Computed values

With detailed balance with unit sticking on rev-vdW-DF2, we obtain for CH3NCCH2 on Al-terminated RuAl(100) (remark: this method missed its lab check on binding energies) a log10 of the desorption rate constant in s⁻¹ at 200 °C of -7.0, a log10 of the desorption rate constant in s⁻¹ at 300 °C of -2.5 and a log10 of the desorption rate constant in s⁻¹ at 400 °C of 0.6.